With r2SCAN+rVV10, we obtain for a 2D sheet of ordered W₀.₅Mo₀.₅Te₂ (#35) (N = 3 layers) a cleaving energy of 0.3 J/m².

With DFT-r2SCAN, we obtain for a tungsten-on-indium substitution (WIn) in Cu3Au-type InPt₃ (1 in every 8 substituted) a substitutional energy of -0.1 eV.

Calculations on the neutral lanthanum vacancy (VLa) in SnNi₂La₂ (#127) (30 atoms/cell) with AM05 yield a density of states within about 0.4 eV of the Fermi energy of 0.748 states/eV per atom.

With optB86b-vdW, we obtain for a neutral Ag-on-Se antisite in Pd2AgSe4 (Fd-3m) (56-atom cell) a density of states within about 0.4 eV of the Fermi energy of 0.503 states/eV per atom.

Calculations on the (10-10) surface plane of Zn₂Sc (#194) (slab thickness = 9.0 Å) with DFT-HSE06 yield a calculated electronic band gap of 0.0 eV.

Calculations on Ni₃Pt₂Fe₂ (#12) with DFT-HSE06 yield a calculated electronic band gap of 0.0 eV.

Calculations on a neutral Al-on-Ir antisite in Hf2IrAl3 (P63/mmc) (36-atom cell) with DFT-PBEsol yield a density of states within about 0.4 eV of the Fermi energy of 0.747 states/eV per atom.

With DFT-PBEsol, we obtain for Sn₅Te₆ (#12) a wavenumber of the lowest-lying optical phonon at the Brillouin zone centre (negative if imaginary) of 37.06 cm^-1.